Simulation summary

HfAu2 (I4/mmm) by AM05 -> formation enthalpy -0.6 eV atom⁻¹